DFT results

Formula, Space group, System, Theory, Remark, Result
iridium oxide, "P42/mnm, tetragonal", "carbon trapped by the oxygen vacancy, C next to 3 Ir and 1 O", DFT-r2SCAN, not checked against measurements, vacancy trapping energy of interstitial carbon neglecting zero-point energy (positive when trapping is favorable) 4.58 eV; ZPE-corrected binding energy of interstitial carbon to the vacancy (positive for attraction) 4.60 eV
zirconium, "P63/mmc, hexagonal", "one carbon atom captured by a single vacancy, C next to 6 Zr", PBEsol on rescaled r2SCAN geometries, not checked against measurements; a site further from the vacancy may bind it more, "vacancy trapping energy of interstitial carbon neglecting zero-point energy (positive when trapping is favorable) -0.06 eV; energy released when the vacancy captures an interstitial C atom (positive if exothermic, with r²SCAN zero-point correction) -0.05 eV"